## an O vacancy in a stack of amorphous SiO2 between TaN(001) electrodes with 4.0 more O per nm², 8.0 Å from the electrode's outer plane at interface 2, in the amorphous SiO2, at a site bonded to 2 Si, 8.0×10¹³ per cm²
DFT-HSE06 results
remark: one site in one model; in the electrode's N vacancy, the O ends in a void beside the site; not checked against measurements
scavenging energy to move this site's O into the electrode (negative if favourable) (between the electrode's inner atoms): 4.53 eV
scavenging energy to move this site's O into the electrode (negative if favourable) (in a vacancy of N that the electrode already has): 4.20 eV